Computed values

Compound, Symmetry, Case, Method, Remark, Room-temperature resistivity [μΩ cm]
Zr6CN5, #162, on the lattice of Nb6CN5, r2SCAN, -, 15.5
CaN2, #139, -, PBEsol, -, 14.9
AgCdBaGe2, #119, -, PBEsol, -, 22.2
ZrSe, #63, -, PBEsol, -, 27.6
GaMoHf, #74, -, PBEsol, -, 28.9
Co2MoW3, #42, -, r2SCAN, -, 73.4
AuPd2, #71, -, PBEsol, -, 6.9
Sn3RhIr2Mg3, #189, -, r2SCAN, -, 23.2
PdMg2, #139, on the lattice of Ti2Pd, PBEsol, -, 4.2
AlAgTa, #107, on the lattice of TaPtAl, PBEsol, -, 25.9
Al3SrSi, #107, -, r2SCAN, -, 19.2
AgPt, P4/nmm, 2 + 2 superlattice, r2SCAN, -, 9.7
GaIrO4, #109, -, r2SCAN, doubtful, 40.1
TiNb2RuN4, P-3m1, on the lattice of TiMo2RuN4, PBEsol, -, 76.4
GaW6Ti, #38, -, r2SCAN, -, 73.3
ZnAuBaGe2, #107, -, PBEsol, -, 23.6
InAgPtMg, #216, -, PBEsol, -, 8.0
MoAgNi2, Pmm2, on the lattice of MoRuNi2, r2SCAN, -, 68.2
PdPtNb2, #139, on the lattice of Nb2PtNi, PBEsol, -, 8.3
AlSc2, #139, -, r2SCAN, -, 39.3
TiPt2Cu, I4/mmm, -, PBEsol, -, 9.2
AlNiPdHf, #186, -, r2SCAN, -, 21.7
InAgLaSr, #216, -, r2SCAN, -, 49.2
BaSc2As2, I4/mmm, -, PBEsol, -, 55.2
AlB2, P6/mmm, -, PBEsol, -, 3.6
Zn2TaHf, #123, -, PBEsol, -, 20.8
AlZr6N, #148, -, PBEsol, -, 85.9
GaCu2LaGe, #107, -, r2SCAN, -, 14.4
SnGaMg4, #123, -, r2SCAN, -, 16.0
TiAs, #194, -, PBEsol, -, 32.1
Cu2NiPt, #139, -, r2SCAN, -, 6.1
PtSrAs, #194, -, PBEsol, doubtful, 52.8